{"compound": "MgV4GaC2 (11-20) surface", "space_group": "P-6m2", "system": "7.3 Å film", "method": "GGA-PBEsol", "electronic density of states near the Fermi level (within about 0.2 eV) [states/eV per atom]": 0.841}